Relaxed structures from a DFT study of N on As's site at the B core of the 30° Shockley partial in BAs (F-43m)

They can include metastable forms and reference structures, such as a clean host or a free molecule. Learned potentials proposed many of the starting structures, and made any amorphous part.

The defect in the dipole's cell (As287B288N, charge -2), relaxed in r2SCAN:
576
Lattice="18.0959 -16.6167 0.8433 17.1672 16.6167 -0.6945 0 0 13.5337" pbc="T T T"
As 10.551 7.949 -0.267
B 12.524 8.641 -0.171
B 24.259 8.639 -0.212
As 12.54 10.728 -0.154
B 14.58 3.103 -0.053
As 14.527 5.175 -0.111
As 20.397 5.178 -0.084
B 16.483 5.865 -0.087
B 22.335 5.879 -0.129
As 16.464 7.937 -0.102
As 22.318 7.94 -0.142
B 18.42 8.626 -0.097
As 18.426 10.698 -0.076
B 14.518 11.4 -0.088
B 20.379 11.386 -0.095
As 18.512 2.411 -0.013
B 20.446 3.11 -0.037
As 14.563 13.475 -0.025
As 20.406 13.459 -0.043
B 16.536 14.167 0.003
As 16.677 -0.355 0.091
B 12.804 0.326 0.085
B 18.602 0.339 0.074
B 26.078 3.263 0.071
B 22.653 -2.405 0.233
As 10.9 -0.383 0.152
B 10.939 -2.47 0.252
As 24.709 -5.852 0.383
B 9.057 -5.301 0.399
As 9.046 -3.274 0.395
As 26.685 -3.01 0.426
As 7.093 -5.931 0.498
B 26.679 -5.125 0.474
B 5.183 -2.469 0.608
As 5.232 -0.366 0.735
B 28.7 -2.374 0.774
B 3.336 0.346 0.814
As 34.749 -0.354 0.962
B 32.836 0.349 1.002
As 3.542 2.429 0.997
As 28.843 -0.299 1.146
B 5.554 3.1 1.079
As 5.593 5.181 1.153
B 29.105 3.18 1.263
As 29.133 5.226 1.312
B 7.58 5.85 1.319
B 9.564 8.661 1.391
As 9.647 2.352 1.498
As 27.19 2.504 1.513
As 11.563 5.165 1.496
B 25.228 5.928 1.476
As 13.515 7.946 1.539
As 25.236 7.972 1.457
B 11.608 3.085 1.565
B 23.316 3.141 1.638
As 17.471 5.175 1.616
As 23.304 5.202 1.561
B 13.528 5.866 1.559
B 19.416 5.866 1.608
As 19.397 7.934 1.593
B 15.481 8.63 1.584
B 21.342 8.625 1.563
As 15.493 10.706 1.606
As 21.344 10.687 1.579
B 17.457 11.393 1.625
As 15.581 2.41 1.666
As 21.408 2.419 1.672
B 17.523 3.104 1.667
As 17.496 13.468 1.682
B 19.453 14.163 1.675
As 15.744 -14.177 1.811
B 17.718 -13.477 1.819
As 8.073 -0.573 1.815
As 13.774 -0.362 1.796
As 19.594 -0.352 1.776
As 25.378 -0.299 1.776
B 9.896 0.301 1.818
B 15.695 0.337 1.77
B 21.521 0.347 1.751
As 17.784 -11.407 1.892
B 13.907 -10.705 1.943
B 19.751 -10.716 1.916
As 19.773 -8.641 1.945
B 15.862 -7.95 1.939
As 15.848 -5.881 1.931
B 17.795 -5.189 1.922
As 11.918 -3.146 1.941
As 17.75 -3.117 1.876
B 13.845 -2.437 1.881
B 19.695 -2.424 1.877
As 13.915 -8.642 1.968
B 21.74 -7.952 1.991
As 21.734 -5.874 1.976
B 11.951 -5.217 1.981
B 23.697 -5.175 2.04
As 23.663 -3.095 1.974
B 25.616 -2.361 2.032
As 25.693 -8.665 2.139
B 10.03 -7.995 2.066
As 10.024 -5.951 2.071
B 8.076 -2.582 2.092
As 27.675 -5.854 2.209
B 6.12 -5.248 2.217
B 27.153 0.55 2.184
As 6.131 -3.193 2.256
B 29.661 -5.193 2.374
As 29.703 -3.114 2.446
B 6.309 0.304 2.422
B 31.706 -2.443 2.521
As 2.369 -0.359 2.49
B 0.451 0.345 2.531
As 31.896 -0.358 2.683
B 30.02 0.344 2.761
As 6.554 2.371 2.768
As 30.075 2.447 2.896
B 28.168 5.925 3.029
B 8.582 3.019 3.094
As 8.577 5.129 3.057
As 26.205 5.297 3.142
As 10.552 7.949 3.118
B 26.183 3.293 3.164
B 10.553 5.851 3.152
As 22.319 7.943 3.246
B 12.526 8.638 3.217
B 24.262 8.636 3.181
As 12.542 10.722 3.238
As 12.629 2.398 3.307
As 24.313 2.455 3.304
B 14.579 3.103 3.334
As 14.527 5.177 3.274
As 20.397 5.179 3.304
B 16.483 5.866 3.299
B 22.333 5.882 3.265
As 16.466 7.938 3.282
B 18.421 8.627 3.289
As 18.43 10.699 3.307
B 14.52 11.399 3.301
B 20.383 11.389 3.289
As 20.417 13.462 3.337
B 24.355 0.363 3.418
As 18.509 2.412 3.378
B 20.438 3.11 3.362
As 14.565 13.474 3.368
B 16.54 14.165 3.393
As 18.686 -14.18 3.501
B 14.839 -13.469 3.547
B 20.67 -13.482 3.536
As 10.866 -0.38 3.533
As 16.678 -0.353 3.479
As 22.471 -0.339 3.478
B 12.78 0.325 3.466
B 18.611 0.34 3.462
As 14.875 -11.4 3.613
As 20.728 -11.41 3.607
B 16.825 -10.71 3.598
As 16.839 -8.639 3.626
B 18.794 -7.949 3.633
As 18.782 -5.877 3.624
B 14.868 -5.19 3.624
B 20.737 -5.187 3.648
As 14.824 -3.121 3.581
As 20.692 -3.115 3.595
B 10.934 -2.462 3.631
B 16.761 -2.425 3.557
B 22.639 -2.41 3.621
B 22.708 -10.731 3.676
As 11.002 -8.646 3.744
As 22.73 -8.646 3.699
B 12.944 -7.95 3.674
As 12.928 -5.888 3.668
B 24.705 -7.955 3.797
As 24.71 -5.858 3.765
B 9.053 -5.272 3.774
As 9.034 -3.23 3.77
As 26.7 -3.033 3.805
As 7.096 -5.928 3.883
B 26.686 -5.139 3.855
B 5.197 -2.467 3.99
B 27.226 0.559 4.005
B 28.735 -2.393 4.131
As 5.286 -0.37 4.115
B 3.369 0.339 4.18
As 34.749 -0.357 4.371
As 28.989 -0.321 4.406
B 32.828 0.347 4.415
As 3.55 2.422 4.373
B 5.563 3.091 4.457
As 5.597 5.175 4.534
B 29.137 3.192 4.614
As 27.218 2.51 4.708
As 29.146 5.236 4.683
B 7.582 5.849 4.7
B 9.564 8.661 4.776
As 9.643 2.348 4.883
As 11.563 5.165 4.881
As 23.319 5.199 4.947
B 13.527 5.865 4.945
B 25.246 5.928 4.867
As 13.516 7.944 4.926
As 25.239 7.972 4.86
As 25.527 -0.28 5.034
B 11.602 3.085 4.951
B 23.35 3.133 5.003
As 17.472 5.175 5.003
B 19.419 5.866 4.997
As 19.399 7.935 4.979
B 15.483 8.629 4.969
B 21.345 8.626 4.951
As 15.497 10.703 4.99
As 21.347 10.69 4.964
B 17.461 11.392 5.009
As 8.039 -0.543 5.112
As 15.579 2.411 5.054
As 21.43 2.421 5.058
B 17.525 3.104 5.059
As 17.507 13.465 5.065
B 19.466 14.162 5.056
As 15.786 -14.177 5.217
B 17.744 -13.478 5.216
As 13.751 -0.359 5.184
As 19.593 -0.35 5.178
B 9.862 0.296 5.199
B 15.683 0.338 5.156
B 21.516 0.348 5.158
As 17.794 -11.406 5.279
B 13.918 -10.696 5.323
B 19.758 -10.714 5.302
As 19.778 -8.639 5.329
B 15.866 -7.944 5.323
As 15.849 -5.877 5.316
B 17.796 -5.186 5.307
As 11.906 -3.135 5.328
As 17.751 -3.115 5.262
B 13.836 -2.432 5.267
B 19.694 -2.422 5.265
As 13.921 -8.635 5.351
B 21.744 -7.949 5.375
As 21.74 -5.869 5.359
B 11.946 -5.204 5.367
B 23.706 -5.167 5.42
As 23.68 -3.082 5.351
B 25.645 -2.346 5.394
As 25.693 -8.666 5.523
B 10.024 -7.97 5.458
As 10.012 -5.918 5.462
B 8.07 -2.531 5.476
As 27.673 -5.853 5.597
B 6.124 -5.245 5.605
As 6.141 -3.188 5.64
B 29.657 -5.187 5.763
As 29.694 -3.103 5.839
B 6.338 0.304 5.841
B 31.692 -2.435 5.91
As 2.408 -0.361 5.866
B 0.493 0.344 5.911
As 31.812 -0.344 6.094
B 29.869 0.383 6.176
As 6.551 2.371 6.156
As 30.048 2.465 6.275
As 8.576 5.131 6.44
B 28.179 5.911 6.406
B 8.574 3.024 6.475
B 26.27 3.135 6.477
As 26.246 5.203 6.505
B 10.551 5.852 6.536
As 10.552 7.95 6.503
B 22.348 5.875 6.65
As 22.326 7.94 6.632
B 12.526 8.64 6.601
B 24.269 8.635 6.573
As 12.542 10.725 6.621
As 12.62 2.395 6.692
As 24.363 2.443 6.673
B 14.572 3.101 6.719
As 14.524 5.175 6.659
As 20.408 5.178 6.69
B 16.481 5.865 6.684
As 16.465 7.938 6.667
B 18.421 8.627 6.673
As 18.431 10.7 6.692
B 14.521 11.398 6.68
B 20.384 11.39 6.674
As 14.571 13.472 6.744
As 20.421 13.463 6.724
As 22.57 -0.335 6.839
B 18.604 0.341 6.848
B 24.525 0.382 6.77
As 18.525 2.413 6.766
B 20.468 3.109 6.751
B 16.546 14.166 6.77
As 18.713 -14.181 6.888
B 14.835 -13.473 6.931
B 20.686 -13.484 6.919
B 16.759 -2.424 6.941
As 10.816 -0.379 6.918
As 16.673 -0.351 6.863
B 12.748 0.324 6.863
As 14.875 -11.401 6.997
As 20.735 -11.411 6.991
B 16.827 -10.71 6.981
As 16.842 -8.638 7.009
B 18.797 -7.947 7.016
As 18.787 -5.874 7.006
B 14.866 -5.189 7.007
B 20.743 -5.182 7.03
As 14.821 -3.12 6.964
As 20.705 -3.107 6.976
B 10.919 -2.452 7.02
B 22.659 -2.406 7
B 22.713 -10.73 7.057
As 11.001 -8.652 7.122
As 22.733 -8.645 7.082
B 12.943 -7.951 7.056
As 12.925 -5.886 7.05
As 24.71 -5.853 7.15
B 24.706 -7.952 7.18
B 9.038 -5.231 7.174
B 26.682 -5.127 7.24
As 9.006 -3.173 7.168
As 26.689 -3.013 7.193
As 7.096 -5.924 7.276
B 5.204 -2.467 7.378
B 28.709 -2.368 7.527
As 5.316 -0.378 7.505
B 3.393 0.335 7.569
As 34.772 -0.357 7.726
B 32.863 0.35 7.767
As 3.555 2.421 7.759
B 5.558 3.101 7.839
As 28.871 -0.29 7.896
As 5.596 5.181 7.918
B 29.139 3.183 8.003
As 29.147 5.232 8.071
B 7.581 5.851 8.084
As 27.207 2.548 8.173
B 25.281 5.861 8.246
As 25.257 7.932 8.236
B 9.564 8.666 8.16
As 9.622 2.344 8.263
B 11.59 3.078 8.335
As 11.557 5.161 8.265
As 23.342 5.183 8.329
B 13.523 5.864 8.329
As 13.513 7.945 8.309
B 21.345 8.623 8.332
As 21.346 10.687 8.349
As 15.578 2.409 8.434
As 21.482 2.418 8.447
B 17.524 3.103 8.437
B 23.432 3.122 8.406
As 17.473 5.173 8.385
B 19.42 5.865 8.377
As 19.399 7.933 8.361
B 15.48 8.631 8.353
As 15.494 10.707 8.375
B 17.458 11.395 8.393
B 19.461 14.163 8.441
As 19.616 -0.347 8.543
B 15.681 0.337 8.537
B 21.556 0.348 8.522
As 17.501 13.469 8.45
As 15.797 -14.177 8.594
B 17.751 -13.477 8.593
As 17.756 -3.113 8.643
B 19.703 -2.419 8.644
As 13.751 -0.36 8.563
As 25.429 -0.277 8.553
B 9.79 0.293 8.583
As 17.796 -11.406 8.662
B 13.917 -10.696 8.708
B 19.759 -10.714 8.684
As 13.921 -8.635 8.733
As 19.778 -8.639 8.712
B 15.867 -7.944 8.705
As 15.851 -5.876 8.697
As 21.74 -5.869 8.743
B 17.799 -5.184 8.689
As 11.903 -3.136 8.708
As 23.675 -3.084 8.74
B 13.834 -2.433 8.65
B 10.027 -7.974 8.834
B 21.744 -7.949 8.758
As 10.011 -5.922 8.838
B 11.944 -5.206 8.75
B 23.703 -5.166 8.806
B 25.63 -2.344 8.797
As 25.694 -8.663 8.907
B 8.052 -2.527 8.909
B 27.205 0.625 8.864
As 27.674 -5.846 8.98
B 6.12 -5.247 8.991
As 6.133 -3.192 9.033
B 29.658 -5.179 9.144
As 29.697 -3.092 9.214
B 6.264 0.321 9.221
B 31.709 -2.439 9.286
As 8.075 -0.537 9.303
As 2.395 -0.358 9.25
B 0.469 0.345 9.298
As 31.916 -0.359 9.442
B 30.054 0.352 9.503
As 6.532 2.38 9.54
As 30.089 2.446 9.639
As 8.572 5.129 9.825
B 28.174 5.936 9.787
B 8.565 3.02 9.859
As 26.264 5.21 9.943
B 10.549 5.85 9.92
As 10.55 7.951 9.886
B 24.27 8.62 9.943
As 14.524 5.174 10.04
B 22.349 5.871 10.022
As 16.464 7.937 10.048
As 22.325 7.934 10.009
B 12.523 8.642 9.985
As 12.538 10.73 10.004
As 12.622 2.392 10.072
As 18.524 2.411 10.138
As 24.447 2.447 10.115
B 14.573 3.1 10.099
B 20.464 3.106 10.117
B 26.474 3.15 10.053
As 20.408 5.175 10.066
B 16.481 5.865 10.064
B 18.419 8.627 10.054
As 18.428 10.699 10.074
B 14.517 11.402 10.068
B 20.381 11.388 10.056
As 14.561 13.478 10.135
As 20.413 13.461 10.109
As 16.684 -0.352 10.237
B 12.772 0.321 10.247
B 18.619 0.34 10.221
B 24.41 0.371 10.215
B 16.536 14.168 10.159
As 18.699 -14.18 10.276
B 14.849 -13.468 10.305
B 20.679 -13.485 10.304
As 14.825 -3.121 10.344
B 16.763 -2.425 10.321
As 10.844 -0.379 10.303
As 22.514 -0.332 10.25
As 14.874 -11.406 10.377
As 20.732 -11.41 10.375
B 16.825 -10.71 10.365
B 22.71 -10.727 10.441
As 16.839 -8.641 10.392
B 12.944 -7.95 10.437
B 18.795 -7.948 10.4
As 12.929 -5.889 10.431
As 18.785 -5.876 10.39
B 14.868 -5.191 10.388
B 20.741 -5.183 10.415
As 20.703 -3.11 10.361
B 10.922 -2.46 10.407
B 22.652 -2.401 10.39
As 11.006 -8.646 10.499
As 22.732 -8.641 10.466
As 24.713 -5.848 10.533
B 24.706 -7.948 10.564
B 9.049 -5.272 10.565
B 26.685 -5.12 10.624
As 9.021 -3.228 10.559
As 26.692 -3.004 10.574
B 27.405 0.96 10.639
As 7.098 -5.939 10.652
B 5.192 -2.465 10.76
B 28.703 -2.335 10.886
As 5.265 -0.368 10.885
B 3.361 0.341 10.967
N 27.447 2.457 11.012
As 34.746 -0.354 11.136
As 3.545 2.427 11.147
As 28.978 -0.244 11.151
B 32.823 0.35 11.18
B 5.55 3.107 11.223
B 28.834 3.047 11.27
As 5.593 5.185 11.303
As 29.08 5.156 11.43
B 7.579 5.852 11.468
B 9.562 8.666 11.543
As 9.627 2.343 11.649
As 11.558 5.159 11.647
B 25.252 5.904 11.618
As 25.245 7.955 11.62
B 11.596 3.075 11.717
As 23.322 5.193 11.711
B 13.524 5.862 11.71
As 13.513 7.942 11.69
As 19.397 7.932 11.741
B 15.48 8.628 11.734
B 21.342 8.621 11.711
As 21.342 10.683 11.729
As 15.581 2.409 11.813
As 21.444 2.418 11.816
B 17.525 3.103 11.814
B 23.373 3.132 11.753
As 17.472 5.174 11.764
B 19.418 5.865 11.755
As 15.494 10.703 11.756
B 17.457 11.392 11.775
As 17.498 13.466 11.832
B 19.454 14.162 11.824
As 13.774 -0.363 11.94
As 19.596 -0.351 11.937
As 25.595 -0.179 11.853
B 15.696 0.337 11.915
B 21.521 0.346 11.916
As 15.766 -14.175 11.985
B 17.733 -13.478 11.987
As 17.789 -11.406 12.047
As 17.751 -3.119 12.026
B 13.843 -2.437 12.031
B 19.695 -2.424 12.028
B 9.833 0.292 11.998
B 13.876 -10.749 12.085
B 19.756 -10.714 12.068
As 13.899 -8.667 12.113
As 19.778 -8.637 12.096
B 15.852 -7.963 12.087
B 21.745 -7.945 12.142
As 15.843 -5.889 12.08
As 21.745 -5.862 12.126
B 11.95 -5.215 12.132
B 17.792 -5.193 12.072
As 11.915 -3.144 12.088
As 23.696 -3.057 12.121
B 10.032 -7.994 12.216
As 10.025 -5.952 12.222
B 23.712 -5.151 12.189
B 25.662 -2.285 12.168
As 25.692 -8.663 12.29
B 8.059 -2.578 12.294
As 27.67 -5.845 12.362
B 6.117 -5.255 12.367
As 6.122 -3.201 12.413
B 29.648 -5.167 12.523
As 29.677 -3.072 12.596
As 8.058 -0.567 12.591
As 2.378 -0.359 12.636
B 6.239 0.322 12.599
B 31.68 -2.426 12.676
B 0.471 0.347 12.681
As 31.791 -0.336 12.861
B 29.838 0.382 12.949
As 6.531 2.384 12.923
As 29.906 2.453 12.999
B 8.571 3.023 13.243
As 8.572 5.131 13.208
B 28.177 5.888 13.169
As 26.234 5.236 13.283
B 10.551 5.85 13.302
B 24.489 0.374 13.539
As 12.632 2.396 13.453
As 24.287 2.433 13.469
As 22.543 -0.335 13.611
As 18.697 -14.179 13.658
B 14.745 -13.48 13.673
B 20.674 -13.479 13.689
B 16.81 -10.719 13.745
As 14.825 -3.127 13.728
As 20.7 -3.11 13.742
B 16.761 -2.428 13.705
As 14.848 -11.414 13.758
As 20.73 -11.407 13.759
B 22.708 -10.727 13.827
As 16.831 -8.646 13.774
As 22.731 -8.642 13.85
B 12.94 -7.966 13.82
B 18.79 -7.952 13.782
As 12.928 -5.899 13.814
As 18.782 -5.878 13.772
B 14.866 -5.197 13.772
B 20.74 -5.184 13.797
As 11.002 -8.673 13.885
B 24.705 -7.951 13.947
